DFT results

When Ruddlesden–Popper SnCs2I2Cl2 is calculated with HSEsol, the net moment is 0.00 μB/atom.
We ran a learned potential, harmonic, on a structure that the potential relaxed and DFT didn't on W2Ti3O11Cl2 [P21, no. 4] and found that its lowest optical phonon at Γ (negative if imaginary) by a learned potential is 18 cm⁻¹, its highest phonon at Γ without the LO shift by a learned potential is 1039 cm⁻¹, its lowest phonon among the waves that double the cell (negative if imaginary) by a learned potential is -94 cm⁻¹, its most imaginary phonon (negative, or 0 if there is none) by a learned potential is -94 cm⁻¹ and its top of the phonon spectrum by a learned potential is 1092 cm⁻¹.